Computed values

Compound; System; Method; Wiberg bond order from Y to the ligand's O; Lowest Wiberg bond order from Y to water; Highest Wiberg bond order from Y to water
aqueous [Y(H3SiO4)(H2O)7]²⁺; "dodecahedral, singlet, ligand bound by 1 O, protonated at O ×3; ligand, in any protonation state: silicate"; ωB97M-V/SMD//B3LYP-D4 with no outer waters; 0.58; 0.28; 0.31